{"formula": "diamond cubic elemental silicon", "sg": "Fd-3m", "case": "sulfur–hydrogen defect pair (S_Si–Hᵢ), charge 0, spin 1/2, about C3v symmetry, nucleus: Si with 4 Si at 2.35 to 2.36 Å, 5.88 Å from the atom with the most spin, mean of 3 alike", "xc": "HSE06", "remark": "the cell is far too small for this state; the isotropic part lacks core polarization", "isotropic ²⁹Si hyperfine parameter A_iso [MHz]": -18.2, "axial component b of the ²⁹Si hyperfine tensor (A∥ = a + 2b) [MHz]": -0.32}
{"formula": "3C-carborundum", "case": "aluminum–vacancy defect pair (AlSi–VC), 3C polytype, charge 0, spin 1/2, about Cs symmetry, nucleus: Si with 3 C at 1.87 to 1.90 Å, with the most spin", "xc": "PBEsol on HSE06 geometries", "remark": "another electronic state than HSE06's; the isotropic part lacks core polarization", "isotropic ²⁹Si hyperfine parameter A_iso [MHz]": -31.9, "axial component b of the ²⁹Si hyperfine tensor (A∥ = a + 2b) [MHz]": -4.96}
{"formula": "alpha-quartz silicon(IV) oxide", "case": "magnesium–sodium defect pair (Mg_Si–Naᵢ), charge 0, spin 1/2, about C1 symmetry, nucleus: Si with 4 O at 1.60 to 1.62 Å, 3.47 Å from the atom with the most spin", "xc": "HSE06", "remark": "the isotropic part lacks core polarization", "isotropic ²⁹Si hyperfine parameter A_iso [MHz]": 16.2, "axial component b of the ²⁹Si hyperfine tensor (A∥ = a + 2b) [MHz]": -1.03}
{"formula": "m-hafnium(IV) oxide", "case": "calcium–silicon defect pair (CaHf–SiHf), charge -1, spin 1/2, about C1 symmetry, nucleus: Si with 5 O at 1.67 to 1.84 Å, part of the defect, 1.73 Å from the atom with the most spin", "xc": "HSE06", "remark": "this charge is never the stable one; the isotropic part lacks core polarization", "isotropic ²⁹Si hyperfine parameter A_iso [MHz]": 20.1, "axial component b of the ²⁹Si hyperfine tensor (A∥ = a + 2b) [MHz]": -0.45}
{"formula": "β-trisilicon tetranitride", "sg": "P6₃/m", "case": "boron–magnesium defect pair (BSi–MgSi), charge -2, spin 1/2, about Cs symmetry, nucleus: Si with 4 N at 1.73 to 1.77 Å, 3.19 Å from the atom with the most spin, mean of 2 alike", "xc": "HSE06", "remark": "the isotropic part lacks core polarization", "isotropic ²⁹Si hyperfine parameter A_iso [MHz]": 3.00, "axial component b of the ²⁹Si hyperfine tensor (A∥ = a + 2b) [MHz]": -0.64}
{"formula": "zircon (ZrSiO₄)", "case": "phosphorus substitutional on silicon (PSi), charge 0, spin 1/2, about Cs symmetry, nucleus: Si with 4 O at 1.61 to 1.63 Å, 3.67 Å from the atom with the most spin, mean of 2 alike", "xc": "DD-PBE0 on HSE06 geometries", "remark": "this charge is never the stable one; the isotropic part lacks core polarization", "isotropic ²⁹Si hyperfine parameter A_iso [MHz]": -0.04, "axial component b of the ²⁹Si hyperfine tensor (A∥ = a + 2b) [MHz]": -0.56}
{"formula": "hafnon (hafnium(IV) silicate)", "case": "boron–phosphorus defect pair (BSi–PSi), charge +1, spin 1/2, about Cs symmetry, nucleus: Si with 4 O at 1.62 to 1.63 Å, 3.22 Å from the atom with the most spin", "xc": "r2SCAN on HSE06 geometries", "remark": "the isotropic part lacks core polarization", "isotropic ²⁹Si hyperfine parameter A_iso [MHz]": 1.40, "axial component b of the ²⁹Si hyperfine tensor (A∥ = a + 2b) [MHz]": -0.32}
{"formula": "wurtzite aluminium nitride", "case": "oxygen–silicon defect pair (ON–SiAl), charge -1, spin 1/2, about Cs symmetry, nucleus: Si with 3 N at 1.83 to 1.96 Å, part of the defect and with the most spin", "xc": "HSE06", "remark": "the isotropic part lacks core polarization", "isotropic ²⁹Si hyperfine parameter A_iso [MHz]": 134, "axial component b of the ²⁹Si hyperfine tensor (A∥ = a + 2b) [MHz]": -26.1}
{"formula": "monoclinic zirconium(IV) oxide", "case": "hafnium–silicon defect pair (HfZr–SiZr), charge -1, spin 1/2, about C1 symmetry, nucleus: Si with 3 O at 1.66 to 1.69 Å, part of the defect and with the most spin", "xc": "PBEsol on HSE06 geometries", "remark": "the isotropic part lacks core polarization", "isotropic ²⁹Si hyperfine parameter A_iso [MHz]": -1505, "axial component b of the ²⁹Si hyperfine tensor (A∥ = a + 2b) [MHz]": -53.7}
{"formula": "zinc-blende SiGe", "sg": "F-43m", "case": "chromium substitutional on silicon (CrSi), an ordered alloy, charge 0, spin 1, about Td symmetry, nucleus: Si with 4 Ge at 2.40 Å, 7.86 Å from the atom with the most spin, mean of 12 alike", "xc": "r2SCAN on HSE06 geometries", "remark": "may be spin-contaminated; the isotropic part lacks core polarization", "isotropic ²⁹Si hyperfine parameter A_iso [MHz]": 2.36, "axial component b of the ²⁹Si hyperfine tensor (A∥ = a + 2b) [MHz]": 0.60}
{"formula": "sinoite (disilicon dinitride oxide)", "case": "nickel substitutional on silicon (NiSi), charge -2, spin 1, about C1 symmetry, nucleus: Si with 1 O at 1.65 Å and 3 N at 1.65 to 1.75 Å, 3.04 Å from the atom with the most spin", "xc": "r2SCAN on HSE06 geometries", "remark": "the isotropic part lacks core polarization", "isotropic ²⁹Si hyperfine parameter A_iso [MHz]": 2.18, "axial component b of the ²⁹Si hyperfine tensor (A∥ = a + 2b) [MHz]": 0.46}